rev-vdW-DF2 gives conversion of the ring species cyclo[CH₂CH₂CH₂CH₂CHCH]* to cyclo[CH₂CH₂CH₂CHCHCH]* with release of H* onto Ru(0001) a stretched C-H bond length in the TS geometry (bond breaking) of 1.45 Å, a magnitude of the TS imaginary frequency with the slab atoms held fixed of 762 cm-1, a q_Bader(ads) at the TS of -0.23 e and a zero-point energy correction to the forward activation energy of -0.13 eV.